DFT results

Calculations on orthorhombic TlPb₂PuCl₈ (#47) with r2SCAN+rVV10 yield an electron effective mass along a of 31 m0.